Computed values

With LC-ωPBE-D3(BJ)/SMD//B3LYP-D4, we obtain for aqueous-phase rupture of the Si–O linkage by the HF/H3O⁺ pair in titanium silicate modeled as the cluster Si(OH)3-OTi(OH)3 (associative reaction path, 1 M etchant as a preformed complex, 3 added explicit waters) (remark: this method missed its lab check; the metal has fewer neighbors than in many solids, so may react far more easily than its film; the metal may hold too few waters; forms with a further bridge, which can be much lower, were left out) a Gibbs energy barrier at 25 °C (largest rise from the reactants or any minimum reached first) of 46.4 kJ/mol and a log10 of the Eyring rate per bond in s⁻¹ (25 °C, 1 mol/L of preassociated etchant) of 4.7.
With ωB97M-V/C-PCM//B3LYP-D4, we obtain for the aqueous cleavage of the Ga-Sb bond of Ga(OH)2(H2O)-SbH2 (a cluster model of GaSb) by HF (3 further explicit waters, etchant at 1 mol/L, a path on which the metal first binds the new group) (remark: this method missed its lab check; the metal has fewer neighbors than in many solids, so may react far more easily than its film; the metal may hold too few waters; ωB97M-V's barriers on metals are below measured ones) a Gibbs energy barrier at 25 °C (largest rise from the reactants or any minimum reached first) of 114.1 kJ/mol and a log10 of the Eyring rate per bond in s⁻¹ (25 °C, 1 mol/L of etchant) of -7.2.
Calculations on the hydrolytic scission of the Si–Si bond of the silicon model cluster Si(SiH3)F2-SiH3 in water with F⁻ assistance (3 extra explicit H2O, [etchant] = 1 M, associative pathway) with LC-ωPBE-D3(BJ)/SMD//B3LYP-D4 (remark: this method missed its lab check) yield a Gibbs energy barrier at 25 °C (largest rise from the reactants or any minimum reached first, even off the path) of 82.9 kJ/mol and a log10 of the Eyring rate per bond in s⁻¹ (25 °C, 1 mol/L of etchant) of -1.7.
Calculations on the aqueous cleavage of the Si-H bond of Si(NH2)3-H (a cluster model of hydrogen-rich nitride or polysilazane) by water (associative reaction in pure water with 3 more waters included explicitly) with ωB97M-V/C-PCM//B3LYP-D4 (remark: this method missed its lab check; probably overstates the barrier, as another protonated group would leave first) yield a Gibbs energy barrier at 25 °C (largest rise from the reactants or any minimum reached first, even off the path) of 83.9 kJ/mol and a log10 of the Eyring rate per bond in s⁻¹ (25 °C, in pure water) of -1.9.